Computed values

When Si-site vanadium next to a Si-on-C antisite in 4H-SiC (4H polytype, charge +2, spin 1/2, on the hexagonal site of C and the hexagonal site of Si, about Cs symmetry, nucleus: Si with 3 C at 1.77 to 1.92 Å and 1 V at 2.17 Å, 2.17 Å from the atom with the most spin, mean of 3 alike) is calculated with PBEsol on HSE06 geometries (remark: the isotropic part lacks core polarization), the ²⁹Si a_iso is 23.2 MHz and the A_dip(²⁹Si) (A∥ = A_iso + 2A_dip) is 2.50 MHz.
We ran hybrid DFT (HSE06) on Hf-site Mn in zircon-type HfSiO4 (charge +1, spin 2, about Cs symmetry, nucleus: Si with 4 O at 1.59 to 1.64 Å, 2.64 Å from the atom with the most spin) (remark: the ground state is unsure; the isotropic part lacks core polarization) and found that its ²⁹Si a_iso is -4.30 MHz and its A_dip(²⁹Si) (A∥ = A_iso + 2A_dip) is -0.82 MHz.
We ran r2SCAN on HSE06 geometries on Bi on Si's site next to a vacancy of Si in diamond cubic Si [Fd-3m] (charge 0, spin 1/2, about Cs symmetry, nucleus: Si with 3 Si at 2.34 to 2.35 Å and 1 Bi at 2.71 Å, 4.57 Å from the atom with the most spin) (remark: the ground state is unsure; may be spin-contaminated; rough, as it's sensitive to the k-mesh; the isotropic part lacks core polarization) and found that its ²⁹Si a_iso is 41.0 MHz and its A_dip(²⁹Si) (A∥ = A_iso + 2A_dip) is 10.0 MHz.
We ran DD-PBE0 on HSE06 geometries on interstitial Mn in zinc-blende SiGe [F-43m] (an ordered alloy, charge 0, spin 3/2, about C3v symmetry, nucleus: Si with 4 Ge at 2.40 Å, 4.59 Å from the atom with the most spin, mean of 6 alike) (remark: the ground state is unsure; the isotropic part lacks core polarization) and found that its ²⁹Si a_iso is 1.08 MHz and its A_dip(²⁹Si) (A∥ = A_iso + 2A_dip) is -0.28 MHz.
We ran DD-PBE0 on HSE06 geometries on the Ir interstitial in β-Si3N4 (charge 0, spin 1/2, about C1 symmetry, nucleus: Si with 4 N at 1.74 to 1.82 Å and 1 Ir at 2.34 Å, 2.34 Å from the atom with the most spin) (remark: the isotropic part lacks core polarization) and found that its ²⁹Si a_iso is 12.1 MHz and its A_dip(²⁹Si) (A∥ = A_iso + 2A_dip) is -0.59 MHz.
When Si-site vanadium in sinoite (Si2N2O) (charge 0, spin 1/2, about C1 symmetry, nucleus: Si with 1 O at 1.62 Å and 3 N at 1.71 to 1.73 Å, 3.16 Å from the atom with the most spin) is calculated with hybrid DFT (HSE06) (remark: the isotropic part lacks core polarization), the ²⁹Si a_iso is -22.5 MHz and the A_dip(²⁹Si) (A∥ = A_iso + 2A_dip) is -1.53 MHz.
We ran DD-PBE0 on HSE06 geometries on Si-site Cd in quartz (SiO2) [No. 154] (charge +2, spin 2, about C2 symmetry, nucleus: Si with 4 O at 1.58 to 1.68 Å, 1.68 Å from the atom with the most spin, mean of 4 alike) (remark: a lower, rearranged state exists; the ground state is unsure; the isotropic part lacks core polarization) and found that its ²⁹Si a_iso is 8.62 MHz and its A_dip(²⁹Si) (A∥ = A_iso + 2A_dip) is -0.24 MHz.